Task: estimate the PBEsol on HSE06 geometries result for the Ga_As–Ga_As complex in GaAs (q = +1, S = 1/2, approximate Cs symmetry) (remark: the ground state is unsure).
Answer: sum of As atomic spin populations 0.47 electrons and sum of Ga atomic spin populations 0.53 electrons

Q: What does HSE06 hybrid DFT give for the As_N–As_N complex in GaN (q = +1, S = 1/2, approximate Cs symmetry)?
A: The sum of As atomic spin populations is 0.54 electrons, the sum of Ga atomic spin populations is 0.22 electrons and the sum of N atomic spin populations is 0.24 electrons.